Q: What does r2SCAN give for Sn3SiGe4 (Cm) (-1.5% uniaxial strain along [001])?
A: The density of states within about 0.2 eV of the Fermi energy is 0.069 states/eV per atom, the E_strain is 1.659 meV atom⁻¹ and the stress along the uniaxial loading direction (positive for tension) is -1.296 GPa.

Task: estimate the rev-vdW-DF2 result for tetragonal Y4ZrCu (P4/mmm).
Answer: density of states within about 0.2 eV of the Fermi energy 1.178 states/eV per atom

Task: estimate the LDA result for orthorhombic Y2Ir2Cu (Immm) ([010] axis strained uniaxially by -4.5%).
Answer: density of states within about 0.2 eV of the Fermi energy 0.695 states/eV per atom

Q: What does r2SCAN give for hexagonal Sc3Rh3Ge2Si (P-62m)?
A: The density of states within about 0.2 eV of the Fermi energy is 0.355 states/eV per atom.

Task: estimate the SCAN result for tetragonal Zr2CuSb3 (P-4m2).
Answer: density of states within about 0.2 eV of the Fermi energy 0.536 states/eV per atom

Q: What does HSE06 give for cubic ordered Zr0.25Ti0.75C (Pm-3m)?
A: The density of states within about 0.2 eV of the Fermi energy is 0.071 states/eV per atom.

Q: What does PBEsol give for cubic MnAlTe (F-43m) (in the MnRhTe lattice)?
A: The density of states within about 0.2 eV of the Fermi energy is 0.946 states/eV per atom, the average Fermi velocity is 3.662 10⁵ m/s, the spin polarisation near the Fermi level is -50.78 % and the maximum site-projected spin moment is 3.107 μB.

Q: What does PBEsol give for tetragonal LaIr2SiAs (I4mm)?
A: The density of states within about 0.2 eV of the Fermi energy is 0.369 states/eV per atom, the Voigt–Reuss–Hill shear modulus is 94.27 GPa, the aggregate Young's modulus Y (VRH) is 236.3 GPa, the elastic tensor component C11 is 296.5 GPa, the elastic tensor component C12 is 117.4 GPa and the elastic tensor component C13 is 98.23 GPa.

Q: What does r²SCAN+SOC give for tetragonal Ta8Al (I4/mmm)?
A: The density of states within about 0.2 eV of the Fermi energy is 0.985 states/eV per atom.

Q: What does PBEsol give for tetragonal SrRhGeSi2 (I4mm)?
A: The density of states within about 0.2 eV of the Fermi energy is 0.365 states/eV per atom, the Voigt–Reuss–Hill shear modulus is 43.70 GPa, the aggregate Young's modulus Y (VRH) is 114.7 GPa, the elastic tensor component C11 is 140.2 GPa, the elastic tensor component C12 is 78.23 GPa and the elastic tensor component C13 is 77.33 GPa.

Task: estimate the PBEsol result for tetragonal HfTaSi2 (P4/mmm).
Answer: density of states within about 0.2 eV of the Fermi energy 0.601 states/eV per atom, average Fermi velocity 5.291 10⁵ m/s, Drude plasma energy ħω_p averaged over directions 6.917 eV, ab-plane unscreened plasma frequency 6.970 eV, intraband plasma energy for polarisation parallel to the c axis 6.810 eV and direction-averaged ρλ 7.342 10⁻¹⁶ Ω m²

Q: What does HSE06 give for hexagonal CuInSn (P63mc) (in the AuInSn lattice)?
A: The density of states within about 0.2 eV of the Fermi energy is 0.417 states/eV per atom.